With PBEsol, we obtain for a Hf$_{\mathrm{Ti}}$ center in TiNiAl$_5$ intermetallic in R3m (1 out of 4) a ΔE$_{sub}$ of 0.24 eV.
Calculations on a Cd$_{\mathrm{Zn}}$ center in Ca$_2$ZnGa$_4$Al$_3$ intermetallic in P$\bar{4}$m2 (1 out of 4) with vdW-DF3-opt1 yield a DOS near E$_F$ (about ±0.4 eV) of 0.228 states/eV per atom.
Calculations on the (110) surface of ScCuSnS3 in Cmc21 (10.8 Å film) with HSE06 yield a computed minimum direct energy gap of 2.410 eV.
Calculations on a (100) slab of Sc$_4$GeS$_3$ (roughly 8 angstroms thick) with PBEsol yield a computed E$_g$ of 0.00 eV.
Calculations on a P$_{\mathrm{Pd}}^{0}$ center in BaPd$_4$SnP$_2$ (barium palladium tin phosphide) in P4/mmm (simulation box of 32 atoms) with r²SCAN yield a DOS near E$_F$ (about ±0.4 eV) of 0.486 states/eV per atom.
Calculations on MgYAu$_4$Zn$_2$ intermetallic in R$\bar{3}$m with MACE-MPA-0 (machine-learned potential) (remark: without LO-TO splitting) yield a maximum zone-center phonon frequency (no LO-TO splitting) of 253 cm^-1.
With optB86b-vdW, we obtain for a (001) slab of TaPt$_2$ intermetallic (t ≈ 10 Å, outermost Pt atoms replaced with Ag) a computed E$_g$ of 0.00 eV.
Calculations on CaNi$_2$In$_2$ intermetallic in I4/mmm with PBEsol yield a compression modulus of 84 GPa.
Calculations on a P$_{\mathrm{As}}$ center in Sn$_2$AsTe in R3m (1 out of 7) with HSE06 yield a ΔE$_{sub}$ of 0.21 eV.
With r²SCAN+rVV10, we obtain for a Pt$_{\mathrm{Ir}}$ center in Ti$_2$CrIr intermetallic in P4/mmm (1 out of 8) a spin polarization ratio near the Fermi energy of -64.33 % and a maximum local spin moment of 1.616 μB.
Calculations on the (100) surface of MgZn2S2Te in Imm2 (10.0 Å film) with PBEsol+U yield an E$_{vac}$ − E$_{CBM}$ of 3.58 eV.
With HISS+SOC, we obtain for the (110) facet of La$_3$Zn$_2$Al intermetallic in P4/mmm (t$_{film}$ = 7.8 Å) (remark: doubtful) a DOS near E$_F$ (about ±0.2 eV) of 0.584 states/eV per atom.
With PBEsol, we obtain for the (11-20) surface of KAcSeTe in R3m (4.6 Å film) an E$_{vac}$ − E$_{CBM}$ of 2.34 eV.
Calculations on BiIn$_3$S$_6$ (bismuth indium sulfide) in P2$_1$/m with r²SCAN yield a harmonic average of the effective mass of holes over crystal directions of 3.372 mₑ.
With r²SCAN+rVV10, we obtain for MoTlOCl4 in C2 a lattice parameter a of 11.80 Å, a b lattice parameter of 4.043 Å, a c-axis length of 7.333 Å, a D$_{calc}$ of 4.617 g/cm3, a mean nearest-neighbor separation of 2.287 Å and a lattice angle β of the conventional cell of 109.6 deg.
Calculations on a V$_{\mathrm{Ba}}^{0}$ center (3-fold site) in Ba$_2$SrAg intermetallic in R3m (28-atom host supercell, chemical potentials taken from the elemental phases) with r²SCAN yield an energy of formation of 0.90 eV.
Calculations on a Sr$_{\mathrm{Ca}}$ center in potassium calcium trichloride in Cmcm (1 out of 6) with MACE-MPA-0 (machine-learned potential) yield a ΔE$_{sub}$ of -0.10 eV.
Calculations on Au substituting for Ir in CaIrP in P213 (1 in 8) with r²SCAN+rVV10 yield a ΔE$_{sub}$ of 0.83 eV.
Calculations on MgSc$_2$In intermetallic in Pmmm with r²SCAN+SOC yield a V/N of 22.6 Å³/atom.
With r²SCAN, we obtain for a neutral Ir vacancy in Ca2IrSi in R3m (28-atom cell) a DOS near E$_F$ (about ±0.4 eV) of 0.691 states/eV per atom.
Calculations on an As$_{\mathrm{S}}$ center (site 4 of 6) in Sn$_3$ZrS$_6$Se$_2$ in P3m1 (1 out of 18) with LDA yield a total magnetization of the cell of 0.999 μB and a maximum local spin moment of 0.221 μB.
With MEAM (force field), we obtain for CrMn2Ni in Fm-3m (remark: without LO-TO splitting) a maximum zone-center phonon frequency (no LO-TO splitting) of 271 cm^-1.
Calculations on a Mg$_{\mathrm{Zn}}$ center in ScCo$_2$ZnGe$_2$ (scandium cobalt zinc germanide) in P$\bar{3}$m1 (1 out of 6) with N12 yield a DOS near E$_F$ (about ±0.4 eV) of 0.676 states/eV per atom.
Calculations on Ba$_2$SiO$_2$S$_2$ in P2$_1$/m with HSE06 yield a lattice parameter a of 6.587 Å, a b lattice parameter of 6.121 Å and a c-axis length of 8.120 Å.